Calculated properties

Formula, Space group, Case, Theory, Remark, Result
the reaction SiF3CH3* → CH3* + SiF3* on Si-terminated hexagonal MoSi2(10-11), -, -, r2SCAN+rVV10//rev-vdW-DF2, not checked against measurements, reaction energy with each species adsorbed separately -0.39 eV
wurtzite aluminum nitride, P6_3mc, "V_N-mediated As_N diffusion, path: the lowest for long-range travel within one plane, charge +1", HSE06, a rival form or path lies close; not checked against measurements, "migration volume (positive if pressure raises the barrier) 4.9 Å³; rate of change of the diffusion barrier with equibiaxial tensile strain in the (001) plane -16 meV/%; (∂E_m/∂ε)_min over orientations, uniaxial stress along [100], tension positive -47 meV/%; highest change in migration barrier per unit tensile strain over all orientations, uniaxial stress along [100] 59 meV/%"
monoclinic HfO2, P21/c, "B on Hf's site, charge -1, C1 symmetry, local vibrational mode: the highest of 3", HSE06 at r2SCAN's lattice, "its lab check passed, but had no case like this", harmonic wavenumber 1312 1/cm
"hydroxylated α-Al2O3(0001), with 15.3 bridging OH per nm²", -, "reaction O-SiMe3* + AlMe3 → O-AlMe2* + SiMe4 (inhibitor's displacement; following O-H* + SiMe3(NMe2) → O-SiMe3* + HNMe2; the grafted Si is bonded to one O of the surface), 1.37 nm² cell", RPBE//r2SCAN+rVV10, not checked against measurements; other bonds change too, "energy of reaction between isolated reactants and isolated products -1.28 eV; product-complex energy relative to the separated reactants (products adsorbed, not yet desorbed) -1.03 eV; energy of desorption of the gaseous product -0.25 eV"
elementary step AlH2(N(CH3)3)* → AlH2* + N(CH3)3* over the Al/Sc-terminated Al3Sc(111) slab, -, -, optB88-vdW//rev-vdW-DF2, the same calculation in rev-vdW-DF2 missed its lab check, "intrinsic activation energy of the surface step, from the adsorbed reactant 0.62 eV"
"slab model of the orthorhombic Pca21 Hf0.5Zr0.5O2 (001) surface (free-standing, 8 cation layers)", -, "c as the polar axis, Hf layers alternating with Zr layers, 26 Å² surface cell with 1 H⁺ bound to the negative side and 1 OH⁻ to the positive side", r2SCAN+rVV10, not checked against measurements, "γ_surf (mean of both faces, relative to the crystal and free H2O at 0 K) 1.48 J m⁻²; energy above the monoclinic bulk (space group P21/c), with H2O referenced to the free molecule at 0 K 343.7 meV per cation; E_rel of the parent crystal (reference: bulk monoclinic P21/c) 39.3 meV per cation"
oxygen interstitial (O_i) in amorphous In-Ga oxide with In:Ga = 1:2, -, "site forming a peroxide in charge state 0, one O bonded to Ga (1.95 Å) and In (2.18 Å), the other to two In (2.14 and 2.15 Å)", r2SCAN, "a learned potential made the glass; not checked against measurements, and a related check on crystals missed; a single hole may be bound too weakly; one site in one model; includes a lasting rearrangement of the glass", (0/1−) CTL below the CBM 0.40 eV; (1−/2−) CTL below the CBM 1.32 eV; (0/1−) CTL above the VBM 1.59 eV; (1−/2−) CTL above the VBM 0.67 eV
"SiN:H (Si-rich, amorphous, H content 13 at.%, model Si52N56H16)", -, "reaction Si-N + H2 → Si-H + H-N of one molecule with one Si-N bond, attack on Si bonded to 4 N, cleaving one typical 1.75 Å bond to N that links 3 Si, at 125° and 127° to that bond", r2SCAN+rVV10, this method missed its lab check on reaction energies; the glass is a bond-switching model, E(product) − E(empty glass) − E(free molecule) 1.12 eV
MoHO2F/Mo(110) adsorption system, -, -, RPBE//rev-vdW-DF2, the same calculation in rev-vdW-DF2 missed its lab check, "formation energy referenced to solid Mo and gas-phase HF, H2O and H2 -2.83 eV"
amorphous phase of In-Ga-Zn-O with 10:1:1 cation stoichiometry, -, "In atom (bonded to 5 O; 3.93 Å from the defect) at interstitial H (charge -1; as a hydroxyl; nearest metals Zn at 2.5 Å, In at 2.6 Å, In at 2.6 Å, In at 3.0 Å and In at 3.3 Å)", HSE06 on r2SCAN geometries, "such values missed their lab check, which had only other elements; a learned potential made the glass; it may ionize in a larger cell; metals trap two of the electrons, and in HSE06 such forms are almost never as stable as charge +1", ¹¹⁵In quadrupolar coupling constant C_Q 152 MHz
elementary step TiNCl* → TiCl* + N* over the TiN(100) facet terminated by both nitrogen and titanium, -, -, rev-vdW-DF2, -, "length of the breaking Ti-N bond in the transition state 2.96 angstrom; imaginary frequency of the transition state (magnitude, rigid slab) 38 1/cm; net Bader charge on the adsorbate in the activated complex -0.12 e; ZPE difference between transition state and initial state -0.02 eV"
a-Si3N4 with 4.3 NH2/nm² and 4.3 NH/nm², -, "reaction [CH3O3S]* + Hf(NMe2)4 → NMe2* + [CH3O3S]Hf(NMe2)3 (Hf(NMe2)4 = tetrakis(dimethylamido)hafnium) at a full inhibitor layer of methanesulfonic acid (bound by MeSO3H + NH2* → CH3SO3* + NH3; 3.4 per nm²), less one molecule per cell,, 1.16 nm² supercell, gas pressure 10 Pa", transition-state theory on r2SCAN+rVV10, not checked against measurements; an unconfirmed saddle; its edge-sharing tetrahedra may be unusually reactive; one patch of a glass that a learned potential made; the separated products may be too high; the slab has a lower form; with estimated vibrations, "log10 of the net rate per site in s⁻¹ at 150 °C, ignoring competing reactions -17.1; log10 of the net rate per site in s⁻¹ at 250 °C, ignoring competing reactions -15.3; log10 of the net rate per site in s⁻¹ at 350 °C, ignoring competing reactions -14.1"
Al on the Si site at the (113) twin boundary in C54 TiSi2, -, "A = 0.72 nm² per solute, unit cell set with c > b > a", RPBE, not checked against measurements; the fracture surfaces are metastable, "ΔW_sep per solute atom (Rice-Wang), solute at the most stable site of either fracture surface, negative for embrittlement 0.12 eV"
"near-interfacial V_O defect with one S atom added, a-HfO2 on a-InGaZn4O7", -, "0.6 Å deep in a-InGaZn4O7, measured from interface 1", HSE06, one site in one model; a metastable level; the glass itself may hold the carrier; includes a wider rearrangement of the stack; this method missed its lab check, "E_t − E_v (+3/+2), a-InGaZn4O7 0.98 eV"
amorphous phase of In-Ga-Zn-O with 1:4:1 cation stoichiometry, -, "O atom (bonded to 3 Ga at 1.83 to 1.97 Å), no defects, quench #2", LAK on r2SCAN geometries, such values missed their lab check; a learned potential made the glass, ¹⁷O QCC (C_Q) -4.50 MHz
amorphous InGaZnO4 with 6.9 OH/nm², -, "reaction O-H* + SiH3(NiPr2) → O-SiH3* + HNiPr2 (first ligand exchange), surface cell area 1.16 nm²", HSE06-D3(BJ)//r2SCAN+rVV10, not checked against measurements; one patch of a glass that a learned potential made, "pre-reaction adsorption energy, negative when bound -0.99 eV; energy of reaction between isolated reactants and isolated products -0.78 eV; best-site reaction energy including product desorption, from separated reactants to separated products (best of the sites found) -0.96 eV"
surface step CH3NCCH2(ads) → CH3N(ads) + CH2C(ads) on CsCl-structured RuSi(110) with mixed Ru/Si termination, -, -, rev-vdW-DF2, not checked against measurements, reaction energy with each species adsorbed separately -0.50 eV
solid Sr(C5Me5)2(C4H10O) (C4H10O has SMILES CCOCC), -, "molecular crystal, space group P212121, 4 formula units per primitive cell, an ordered model of a disordered crystal", PBE0-D4//rev-vdW-DF2, the same calculation in rev-vdW-DF2 missed its lab check on differences between like compounds, "vibrationless sublimation energy Δ_subE at 0 K 120.8 kJ mol⁻¹; enthalpy of sublimation at 298 K, estimated as the static sublimation energy minus 2RT 115.8 kJ mol⁻¹; D4 dispersion contribution to the static sublimation energy 128.0 kJ mol⁻¹"
"monoclinic Hf0.5Zr0.5O2, space group P21/c, with Sc on 3.12% and Ta on 3.12% of cation sites", -, "no applied stress, one SQS realization with cell contents Hf15Zr15ScTaO64", HSE06, not checked against measurements, shortest pseudocubic lattice parameter 5.132 angstrom; intermediate pseudocubic lattice constant 5.178 angstrom; long-axis lattice parameter of the pseudocubic cell 5.307 angstrom
gas-phase dissociative electron attachment e⁻ + i-Si4H10 → SiH(SiH3)2 + SiH3⁻, -, -, B2GP-PLYP-D3(BJ)//ωB97X-D3(BJ), not checked against measurements, thermodynamic threshold (T = 0 K) 1.87 eV
pristine Cu(111) compared to a-HfO2 with a surface OH density of 6.7 per nm², -, "initial uptake of bis(cyclopentadienyl)dimethylhafnium after the inhibitor bis(dimethylamino)dimethylsilane (100 Pa; a full layer wherever it stays), p_precursor = 10 Pa", transition-state theory on r2SCAN+rVV10 (no better than guessing on published processes), "this method missed its lab check on sticking probabilities; first steps on ideal surfaces, not a film's selectivity; one patch of a glass that a learned potential made; the limits are for a further step that takes 1 s or no time; this approach missed its lab check on selectivity; uptake on Cu(111) may be too high; uptake on HfO2 is rough", "lower estimate of log10 of the relative uptake rate, Cu(111) vs. HfO2, at T = 150 °C 17.0; lower estimate of log10 of the relative uptake rate, Cu(111) vs. HfO2, at T = 250 °C 12.6; lower estimate of log10 of the relative uptake rate, Cu(111) vs. HfO2, at T = 350 °C 10.7; log10(uptake rate on Cu(111) / uptake rate on HfO2) at 150 °C, upper limit 21.7; log10(uptake rate on Cu(111) / uptake rate on HfO2) at 250 °C, upper limit 17.7; log10(uptake rate on Cu(111) / uptake rate on HfO2) at 350 °C, upper limit 15.0"
Fe_Se point defect in suspended monolayer 2H-WSe2, -, -, r2SCAN+rVV10 + SOC, such values missed their lab check, (1+/0) CTL above the VBM 0.30 eV; (1+/0) CTL below the CBM 1.11 eV; ε(+1/0) vs. vacuum -4.79 eV; (0/1−) CTL above the VBM 1.30 eV; (0/1−) CTL below the CBM 0.11 eV; ε(0/-1) vs. vacuum -3.79 eV
the gas-phase dissociative ionization e⁻ + SOCl2 → SCl2 + O⁺ + 2 e⁻, -, -, r2SCAN-D4//ωB97X-D3(BJ), not checked against measurements, thermodynamic threshold (T = 0 K) 18.37 eV
"Si(001)-(2×1):Cl surface with SB steps of the rebonded type, bare only at the reaction site", -, "reaction CH3* + H* → CH4(g) (recombinative desorption) at two neighbouring rebonded atoms at a step's foot (Si-CH3 and Ge-H), surface cell area 4.73 nm²", rev-vdW-DF2//r2SCAN+rVV10, r2SCAN+rVV10 missed its lab check on barriers, "activation energy barrier (E_a) 2.41 eV; energy barrier of the reverse surface reaction, from adsorbed products 1.00 eV"
calcium fluoride (CaF2), Fm-3m, "fluorite structure, (001)[100] shear, other stress components relaxed", r2SCAN, past the first instability in r2SCAN, interatomic distance of the most elongated Ca-F neighbor pair at 24.5% applied shear strain 2.539 angstrom; interatomic distance of the most elongated Ca-F neighbor pair at 28% applied shear strain 2.574 angstrom; interatomic distance of the most elongated Ca-F neighbor pair at 31.5% applied shear strain 2.612 angstrom; interatomic distance of the most elongated Ca-F neighbor pair at 35% applied shear strain 2.651 angstrom; interatomic distance of the most elongated Ca-F neighbor pair at 38.5% applied shear strain 2.693 angstrom; interatomic distance of the most elongated Ca-F neighbor pair at 42% applied shear strain 2.737 angstrom
4H-silicon carbide, -, "H_i-O_C associate, lowest-energy structure taken separately for each charge", HSE06, its two charges lie on unlike sites or axes; not checked against measurements, (1+/1−) CTL above the VBM 2.93 eV; ∂(ε(+1/-1) − E_VBM)/∂P 5 meV/GPa; linear pressure coefficient of E_CBM − ε(+1/-1) -2 meV/GPa
TiO2 in the rutile structure with Al on 2 of the Ti sites and 1 O site left vacant in 8 formula units, -, "lowest arrangement found, (110) film strained 50% of the way to the lattice of SnO2, space group P1, the ideal rutile cell's axes a ≤ b", PBEsol, not checked against measurements; functionals disagree on whether it's polar; its symmetry isn't settled; undoped rutile TiO2 comes out much too soft; includes local shifts around the defects, average a-axis polar displacement of titanium atoms 0.017 angstrom; average Ti polar off-centering along b 0.013 angstrom; average polar shift of Ti in the c direction 0.170 angstrom
elementary step CF2O* + * → CF2* + O* on W(110), -, -, optB88-vdW//rev-vdW-DF2, the same calculation in rev-vdW-DF2 missed its lab check, "intrinsic activation energy of the surface step, from the adsorbed reactant 0.03 eV; transition-state energy referenced to the vapor-phase reactant -1.32 eV"
the gas-phase ion-pair formation e⁻ + ZnHBr → ZnH⁺ + Br⁻ + e⁻, -, -, PBE0-D3(BJ)//ωB97X-D3(BJ), not checked against measurements, thermodynamic threshold (T = 0 K) 8.69 eV
gas-phase dissociative ionization e⁻ + AlMe2(tBu) → AlMe2⁺ + tBu + 2 e⁻, -, -, B2GP-PLYP-D3(BJ)//ωB97X-D3(BJ), not checked against measurements, thermodynamic threshold (T = 0 K) 9.01 eV
"Cl at the asymmetric grain boundary (Σ75, 52.2°, (3 -4 0)/(2 -11 10)) in face-centered cubic Ir", -, "lowest configuration found in the search, areal density 3.61 solute atoms/nm²", PBEsol, not checked against measurements; the solute changed the boundary's structure; a lower structure may exist, "Ē_seg per solute atom from the most stable bulk Ir site, negative if bound -3.48 eV"
H2O2 + Si(OH)3(AsH2) reaction yielding H2O + Si(OH)3(OAsH2) in water, -, "non-ionized species at 1 mol·L⁻¹ in pure water, solvent not modeled explicitly", r2SCAN-D4/SMD//B3LYP-D4, checked against only a few measurements, free-energy change ΔG from reactants to products at 25 °C -385.4 kJ mol⁻¹